{"compound": "CdHgBe₅S₇", "space_group": "R3m", "method": "PBEsol", "remark": "without LO-TO splitting", "highest Γ-point phonon frequency [1/cm]": 654}